Calculated properties

Compound & Space group & Case & Method & Remark & Result \\
\hline
amorphous ternary oxide containing indium and gallium in a mole ratio of 2 to 1 & - & O atom (bonded to 3 In; to 4 In without the defect; 2.99 Å from the defect) at interstitial H (charge -1; as a hydroxyl; nearest metals In at 2.6 Å, In at 2.6 Å, In at 2.8 Å, In at 2.9 Å and In at 3.3 Å) & HSE06 on r2SCAN geometries & such values missed their lab check; a learned potential made the glass; metals trap two of the electrons, and in HSE06 such forms are almost never as stable as charge +1 & ¹⁷O QCC (C_Q) 2.59 MHz \\
Mo(110) with no preadsorbed species & - & band of the scissor of CH2 bonded to C and Zn (one mode per cell) at the reacting site after the step ZnEt2 → ZnEt* + Et*, cell area 1.1 nm² & r2SCAN+rVV10 & not checked against measurements; the product may have lower forms & infrared band strength per cell for out-of-plane polarisation 0.7 km/mol \\
initially pristine α-MoO₃(010) after substitution of 2 Cl for each of 1.5 O atoms per nm² & - & 1.29 nm² surface cell & rev-vdW-DF2//r2SCAN+rVV10 & a rebuilt layer, which a real surface needn't reach; the slab may be too thin & ΔE_vac vs. the unmodified surface (referenced to the potential deep in the slab) -0.44 eV \\
gaseous Ru(acac)(CO) & - & name: (acetylacetonato)(carbonyl)ruthenium & binary-encounter-Bethe (BEB) theory on Hartree-Fock orbitals with an ωB97M-V threshold & not checked against measurements & electron-impact TICS at 8 eV 0.0702 Å²; electron-impact TICS at 10 eV 0.554 Å²; electron-impact TICS at 12 eV 1.52 Å² \\
bare Ge(001)-2×1 surface & - & reaction AsH3(g) → AsH2* + H* (dissociative adsorption; AsH2 goes to the Ge atom and H to the P atom) at the two atoms of one dimer (bare Ge and bare P), 2.56 nm² surface cell & r2SCAN+rVV10 & this method missed its lab check on barriers; the adsorbed state is at another site & E_a from the adsorbed state 0.87 eV \\
fluorine in-diffusion at Cu(100) & - & the most weakly bound atom of an adsorbed layer of 5.1 F atoms/nm² (3 per cell), with the others left on the surface, from its most stable site on the surface to that 2.15 to 4.3 Å deep & rev-vdW-DF2 & not checked against measurements; a lower route may have been missed; the saddle leads to a state with another adatom moved & overall energy barrier without zero-point correction 3.11 eV; ZPE correction to the activation energy 0 eV; rate prefactor ν at 300 °C 1.6e+12 s⁻¹ \\
orthorhombic ZrO₂ (space group Pbca, antipolar) & - & epitaxially strained to the (101) plane of the polar phase at -3% biaxial strain, in its own lowest-energy orientation & DFT-LDA & not checked against measurements & calculated energy gap 3.84 eV \\
cubic Y2O3 & Ia-3 & K on Y's site, on the 8a site with 6 O neighbours at a mean 2.28 Å & DD-RSH-CAM & - & K off-site displacement, q = +1 0.20 Å; distance between K and its nearest neighbor O in the 0 charge state 2.52 Å; K off-site displacement, q = 0 0.13 Å \\